Computed values

With r²SCAN+rVV10, we obtain for CsAmS4 [P4/nbm] a magnetic moment per atom of 1.00 μ_B/atom.